- monoclinic Mn4 O8 Sr1 (C2/m): r2SCAN+U minimum manganese–oxygen bond distance d_min 1.89 Å, minimum strontium–oxygen bond distance d_min 2.54 Å
- rhombohedral Cr3 Fe1 O8 Zn2 (R-3m): r2SCAN+U minimum zinc–oxygen bond distance d_min 1.96 Å, minimum chromium–oxygen bond distance d_min 1.99 Å, minimum iron–oxygen bond distance d_min 2.02 Å
- cubic Bi4 Ir6 O19 (I23): r²SCAN minimum iridium–oxygen bond distance d_min 1.93 Å, minimum bismuth–oxygen bond distance d_min 2.39 Å
- monoclinic Hf1 O9 V3 (Cc): r2SCAN+U minimum vanadium–oxygen bond distance d_min 1.68 Å, minimum hafnium–oxygen bond distance d_min 2.05 Å
- orthorhombic Al1 As2 Na3 (Ibam): r²SCAN minimum aluminum–arsenic bond distance d_min 2.51 Å, minimum sodium–arsenic bond distance d_min 2.92 Å
- triclinic Cu1 F1 O3 V1 (P-1): r²SCAN minimum vanadium–oxygen bond distance d_min 1.63 Å, minimum copper–oxygen bond distance d_min 1.88 Å, minimum copper–fluorine bond distance d_min 1.93 Å
- rhombohedral Al2 As2 Ca1 O7 (R32): r²SCAN minimum aluminum–oxygen bond distance d_min 1.70 Å, minimum arsenic–oxygen bond distance d_min 1.79 Å, minimum calcium–oxygen bond distance d_min 2.44 Å
- orthorhombic Br4 Li2 Mg1 (Cmmm): r²SCAN minimum magnesium–bromine bond distance d_min 2.67 Å, minimum lithium–bromine bond distance d_min 2.74 Å
- pyrite-type PtP2 (Pa-3): r²SCAN d_NN(P–P) 2.18 Å, minimum platinum–phosphorus bond distance d_min 2.40 Å
- tetragonal Nb1 O25 Ta9 (I-4): r²SCAN minimum tantalum–oxygen bond distance d_min 1.83 Å, minimum niobium–oxygen bond distance d_min 1.84 Å
- Ba2Zn2Bi2O (P63/mmc): r2SCAN+rVV10 minimum zinc–oxygen bond distance d_min 2.00 Å, minimum barium–oxygen bond distance d_min 2.69 Å, minimum zinc–bismuth bond distance d_min 2.81 Å, minimum barium–bismuth bond distance d_min 3.53 Å
- orthorhombic B4 Mn1 (Pnnm): r²SCAN d_NN(B–B) 1.71 Å, minimum manganese–boron bond distance d_min 2.00 Å
- monoclinic Pd1 Se2 (P2_1/c): r2SCAN+rVV10 d_NN(Se–Se) 2.40 Å, minimum palladium–selenium bond distance d_min 2.45 Å
- Ca3P6O6N8 (P-3): r²SCAN minimum phosphorus–oxygen bond distance d_min 1.52 Å, minimum phosphorus–nitrogen bond distance d_min 1.59 Å, minimum calcium–oxygen bond distance d_min 2.53 Å
- trigonal Bi1 O6 Pd1 Te1 (P-31c): r²SCAN minimum tellurium–oxygen bond distance d_min 1.94 Å, minimum palladium–oxygen bond distance d_min 2.09 Å, minimum bismuth–oxygen bond distance d_min 2.37 Å
- K2SiAs2 (Ibam): r2SCAN+rVV10 minimum silicon–arsenic bond distance d_min 2.38 Å, minimum potassium–arsenic bond distance d_min 3.37 Å
- NaMgH3 (Pnma): r²SCAN minimum magnesium–hydrogen bond distance d_min 1.95 Å, minimum sodium–hydrogen bond distance d_min 2.29 Å
- rhombohedral Bi1 Cu1 F6 (R-3): r²SCAN minimum copper–fluorine bond distance d_min 1.89 Å, minimum bismuth–fluorine bond distance d_min 2.25 Å
- rhombohedral Bi2 Ca1 Se4 (R-3m): r2SCAN+rVV10 minimum bismuth–selenium bond distance d_min 2.85 Å, minimum calcium–selenium bond distance d_min 2.94 Å
- tetragonal Fe1 O6 Rh1 Te1 (P4_2nm): r2SCAN+U minimum tellurium–oxygen bond distance d_min 1.94 Å, minimum iron–oxygen bond distance d_min 1.98 Å, minimum rhodium–oxygen bond distance d_min 2.02 Å
- trigonal As2 Mn1 O6 (P-31m): r2SCAN+U minimum arsenic–oxygen bond distance d_min 1.83 Å, minimum manganese–oxygen bond distance d_min 2.22 Å
- monoclinic Co1 F6 Ge2 (C2/c): r2SCAN+U minimum germanium–fluorine bond distance d_min 1.86 Å, minimum cobalt–fluorine bond distance d_min 2.03 Å
- tetragonal Fe2 S1 Se1 (P4mm): r2SCAN+rVV10 minimum iron–sulfur bond distance d_min 2.29 Å, minimum iron–selenium bond distance d_min 2.42 Å
- SmNi2As2 (P4/nmm): r²SCAN minimum nickel–arsenic bond distance d_min 2.36 Å, minimum samarium–nickel bond distance d_min 3.11 Å
- PdCuAsO (P4/nmm): r²SCAN minimum copper–oxygen bond distance d_min 1.98 Å, minimum palladium–arsenic bond distance d_min 2.46 Å
- triclinic O12 Sc4 Ti3 (P-1): r²SCAN minimum titanium–oxygen bond distance d_min 1.85 Å, minimum scandium–oxygen bond distance d_min 2.02 Å
- Cs2LaCuBr6 (P-3m1): r2SCAN+rVV10 minimum copper–bromine bond distance d_min 2.73 Å, minimum lanthanum–bromine bond distance d_min 2.90 Å, minimum cesium–bromine bond distance d_min 3.80 Å
- orthorhombic perovskite ScCrO3: r2SCAN+U minimum chromium–oxygen bond distance d_min 1.96 Å, minimum scandium–oxygen bond distance d_min 2.07 Å
- Tl2MnF5·H2O (Cmcm): r2SCAN+U+rVV10 minimum oxygen–hydrogen bond distance d_min 0.98 Å, minimum hydrogen–fluorine bond distance d_min 1.73 Å, minimum manganese–fluorine bond distance d_min 1.86 Å, minimum thallium–oxygen bond distance d_min 2.76 Å
- AgBO2 (Cc): r²SCAN minimum boron–oxygen bond distance d_min 1.35 Å, minimum silver–oxygen bond distance d_min 2.10 Å
- rhombohedral Bi3 Hf1 K3 Se8 (R-3m): r2SCAN+rVV10 minimum hafnium–selenium bond distance d_min 2.71 Å, minimum bismuth–selenium bond distance d_min 2.93 Å, minimum potassium–selenium bond distance d_min 3.25 Å
- PuTe (Fm-3m): r2SCAN+rVV10 minimum plutonium–tellurium bond distance d_min 3.15 Å